Calculated properties

triclinic PbGeSi10 (P1, #1)
functional: PBEsol
calculated density: 3.606 g/cm³
nearest-neighbor distance averaged over all atoms: 2.379 Å

hexagonal lanthanum yttrium chloride LaYCl6 (P-6, #174)
functional: PBEsol
calculated density: 3.755 g/cm³
nearest-neighbor distance averaged over all atoms: 2.834 Å
cell length a: 7.356 Å
c: 4.157 Å
average distance from La to its 9 nearest neighbors: 2.904 Å
average distance from Y to its 9 nearest neighbors: 2.822 Å

monoclinic scandium indium gallium nitride Sc3In2GaN6 (C2, #5)
functional: PBE
calculated density: 6.082 g/cm³
nearest-neighbor distance averaged over all atoms: 2.226 Å
cell length a: 5.584 Å
lattice constant b: 9.621 Å
c: 5.586 Å
conventional unit cell angle β: 109.4 deg

tetragonal Ti4V4Mn4FeCo3 (I4mm, #107)
functional: PBEsol
calculated density: 7.345 g/cm³
nearest-neighbor distance averaged over all atoms: 2.473 Å
cell length a: 5.773 Å
c: 11.50 Å
average distance from Fe to its 14 nearest neighbors: 2.666 Å
average distance from Co to its 14 nearest neighbors: 2.670 Å

B20 CoGe
functional: PBE
calculated density: 8.773 g/cm³
nearest-neighbor distance averaged over all atoms: 2.378 Å
cell length a: 4.636 Å
average distance from Ge to its 13 nearest neighbors: 2.667 Å
measured: a = 4.637 Å (FeSi type (B20)); CoGe (Ni3Sn4 type, C2/m): density = 8.24 g/cm³ (pycnometric)

triclinic hafnium zirconium platinum sulfide Hf2ZrPtS8 (P-1, #2)
functional: PBE+D3(BJ)
calculated density: 5.986 g/cm³
nearest-neighbor distance averaged over all atoms: 2.477 Å
cell length a: 6.723 Å
lattice constant b: 6.736 Å
c: 7.085 Å
average distance from Pt to its 6 nearest neighbors: 2.445 Å

cubic copper oxide Cu3O4 (Fd-3m, #227)
functional: PBE
calculated density: 5.835 g/cm³
nearest-neighbor distance averaged over all atoms: 1.962 Å
cell length a: 8.338 Å
average distance from Cu to its 4 nearest neighbors: 1.987 Å

tetragonal Y2PS (P4/mmm, #123)
functional: PBE
calculated density: 4.562 g/cm³
nearest-neighbor distance averaged over all atoms: 2.795 Å
average distance from S to its 6 nearest neighbors: 2.799 Å
average distance from P to its 6 nearest neighbors: 2.799 Å